First-principles data

DD-PBE0 on HSE06 geometries predicts that the N–N complex (N$_{O}$–N$_{O}$) in IGZO (P2/m) (Ga and Zn ordered in rows, charge +3, spin 1/2, on the O site with 2 Ga and 2 Zn at a mean 1.99 Å and the O site with 1 Ga and 3 In at a mean 2.15 Å, about Cs symmetry, nucleus: In with 6 O at 2.10 to 2.40 Å and 1 N at 2.35 Å, 2.35 Å from the atom with the most spin) has a quadrupole coupling eQVzz/h of ¹¹⁵In of 160 MHz and a net spin on the atom (in its Voronoi cell) of 0.023 electrons. DD-PBE0 on HSE06 geometries gives F on O's site next to Mg on In's site in bixbyite In2O3 (Ia-3) (charge +1, spin 1/2, on the In site with 6 O at a mean 2.18 Å, about C1 symmetry, nucleus: In with 6 O at 2.14 to 2.19 Å, 2.19 Å from the atom with the most spin) a quadrupole coupling eQVzz/h of ¹¹⁵In of -94.0 MHz and a net spin on the atom (in its Voronoi cell) of -0.009 electrons.